Computed values

Sc₆Fe₂Sn intermetallic (Immm, no. 71); GGA-PBE; calculated E_CBM − E_VBM over the mesh k-points only (may exceed the true E_g, taken as 0 if below 0.1 eV): 0.00 eV